{"compound": "Ca2Ni3PtSi4 (calcium nickel platinum silicide)", "space_group": "P-4m2, #115", "method": "DFT-r2SCAN", "bulk modulus [GPa]": 125}
{"compound": "ScTiCu4 intermetallic", "space_group": "P4/mmm, #123", "method": "DFT-r2SCAN", "bulk modulus [GPa]": 131}
{"compound": "La3Cu2Zn4 intermetallic", "space_group": "C2/m, #12", "method": "DFT-r2SCAN", "bulk modulus [GPa]": 63}
{"compound": "Ca2 La1 O6 Sb1", "space_group": "R-3, #148", "method": "DFT-r2SCAN", "bulk modulus [GPa]": 128}
{"compound": "Zr2MoAl3 intermetallic", "space_group": "R-3m, #166", "method": "DFT-r2SCAN", "bulk modulus [GPa]": 138}
{"compound": "Zr2MnPd intermetallic", "space_group": "P4/mmm, #123", "method": "DFT-r2SCAN", "bulk modulus [GPa]": 108}
{"compound": "Ni2MnS4 (nickel manganese sulfide)", "space_group": "Imma, #74", "method": "DFT-r2SCAN", "bulk modulus [GPa]": 83}
{"compound": "Cu4AuSb (copper gold antimonide)", "space_group": "F-43m, #216", "method": "DFT-r2SCAN", "bulk modulus [GPa]": 131}
{"compound": "Ta3W2Rh", "space_group": "P4/mmm", "method": "DFT-r2SCAN", "bulk modulus [GPa]": 256}
{"compound": "Ca2Ag3TaO6 (calcium silver tantalum oxide)", "space_group": "C2/m, #12", "method": "DFT-r2SCAN", "bulk modulus [GPa]": 103}
{"compound": "M′-SmTaO4", "method": "DFT-r2SCAN", "bulk modulus [GPa]": 163}
{"compound": "Cl1 O4 S1 Tl1 Zn1", "space_group": "P21/c, #14", "method": "DFT-r2SCAN", "bulk modulus [GPa]": 20}